Calculated properties

Formula  Symmetry  Case  Functional  Remark  Surface energy σ [J m⁻²]
YPd3Au4(100) surface  Immm, no. 71  slab thickness = 4.0 Å  HSE  doubtful: it includes the strain energy of another functional's geometry  1.27